Ag3SbO4 in P4122 was studied in DFT-r2SCAN, where its energy above hull equals 6 meV/atom, its cohesive energy equals 3.59 eV/atom, its density equals 7.58 g/cm³ and its formation energy with spin-orbit coupling equals -0.763 eV/atom.